First-principles data

1. Al$_3$Nb$_2$Zn [R$\bar{3}$m]: PBEsol bulk modulus B 153 GPa
2. RhCo2Pt2Al5 [P4/mmm]: r2SCAN bulk modulus B 188 GPa
3. N$_4$TiWZr$_2$ [C2/m]: PET-OMat-S (machine-learned potential) bulk modulus B 275 GPa
4. AgCdCsTe$_2$ [I$\bar{4}$m2]: BLYP bulk modulus B 17 GPa
5. PtS$_3$SeZr [Pm]: r2SCAN+rVV10 bulk modulus B 39 GPa
6. Co$_3$RuW$_2$ [R$\bar{3}$m]: PET-OMat-S (machine-learned potential) bulk modulus B 254 GPa
7. dreyerite (BiO$_4$V): PET-MAD-S 1.6 (machine-learned potential) bulk modulus B 114 GPa; vs lab value: BiO4V (C2/c): bulk modulus 150 GPa
8. Br$_2$Cl$_4$KSbZn [C2]: PET-OMat-S (machine-learned potential) bulk modulus B 15 GPa
9. Au$_8$MgZn$_2$ [C2/m], on the lattice of Au8Zn2Ga: PBEsol bulk modulus B 150 GPa
10. AgAl$_3$CuY$_3$Zn [P$\bar{6}$]: PET-OMat-S (machine-learned potential) bulk modulus B 76 GPa
11. Bi$_2$BrClO$_8$Sb$_4$ [I4/mmm], on the lattice of In2Sb4O8BrCl: r2SCAN bulk modulus B 110 GPa
12. FeMnSnV [F$\bar{4}$3m]: MACE-MPA-0 (machine-learned potential) bulk modulus B 150 GPa
13. Ru3Cu2Al5 [P2/m]: PET-OMat-S (machine-learned potential) bulk modulus B 162 GPa
14. InNi$_3$Sn$_3$ [Cm]: PET-OMat-S (machine-learned potential) bulk modulus B 97 GPa
15. Ta3Tl2S6 [R32]: PET-MAD-S 1.6 (machine-learned potential) bulk modulus B 57 GPa
16. Pd$_3$Se$_2$ [R32]: PBEsol bulk modulus B 108 GPa
17. Ti2FeIr2PdTl2 [P-4m2]: PBEsol bulk modulus B 195 GPa
18. CoMnSnZr [F$\bar{4}$3m]: HISS bulk modulus B 188 GPa
19. Li$_2$Mn$_2$NiO$_6$ [R3]: PET-OMat-S+D3(BJ) (machine-learned potential) bulk modulus B 103 GPa
20. Cd$_3$S$_2$Se [C2/c]: PET-OMAD-S (machine-learned potential) bulk modulus B 72 GPa
21. Hg$_3$I$_3$P [Pm]: PBEsol bulk modulus B 17 GPa
22. Ti4AlC2O [P-6m2], on the lattice of Ti4GaC2O: r2SCAN bulk modulus B 190 GPa
23. Bi$_3$Ca$_7$O$_2$ [I4/mmm]: r2SCAN bulk modulus B 44 GPa
24. Co$_4$Pt$_2$TaTi [Pmm2]: PBEsol bulk modulus B 248 GPa